Calculated properties

Pnma IrSi(101) on F-43m ScPtSb(110) by r2SCAN+rVV10 with HSE06 band edges (remark: this method failed a lab check: a barrier's change between two metals on one substrate) → electron barrier 0.863 eV, hole barrier -0.0857 eV